Calculated properties

r²SCAN gives the SnS-type GeTe monolayer (optimized from a polar starting geometry) (remark: not checked against measurements; another form is lower than the polar one) a lattice constant along the armchair axis of 4.517 Å, a lattice constant along the zigzag axis of 4.179 Å, a thickness between its outer atomic planes of 2.91 Å, a polar displacement of the metals along the armchair axis of 0.393 Å, an in-plane 2D polarization of 407 pC/m and an effective charge of a metal atom over its polar displacement of 6.1 e.

r²SCAN+rVV10 predicts that the SnS-type PbS monolayer (optimized from a polar starting geometry) (remark: not checked against measurements; it has no polar well) has a lattice constant along the armchair axis of 4.196 Å, a lattice constant along the zigzag axis of 4.196 Å, a thickness between its outer atomic planes of 2.88 Å and a polar displacement of the metals along the armchair axis of -0.001 Å.